DFT results

According to HSE, Ir on Al's site in alpha-Al2O3 (space group R-3c) (charge +3, spin 3/2, about C3 symmetry, nucleus: Al with 6 O at 1.78 to 2.12 Å, 2.92 Å from the atom with the most spin, mean of 3 alike) (remark: the isotropic part lacks core polarization) has an isotropic ²⁷Al hyperfine coupling a of 2.08 MHz and an axial ²⁷Al hyperfine coupling b (A∥ = a + 2b) of 0.94 MHz.
At the PBEsol on HSE06 geometries level, a defect pair of the N vacancy and a substitutional S impurity at the N site in AlN (charge +1, spin 1/2, about C1 symmetry, nucleus: Al with 4 N at 1.88 to 1.89 Å, 6.02 Å from the atom with the most spin) (remark: the isotropic part lacks core polarization) shows an isotropic ²⁷Al hyperfine coupling a of 16.1 MHz and an axial ²⁷Al hyperfine coupling b (A∥ = a + 2b) of 1.40 MHz.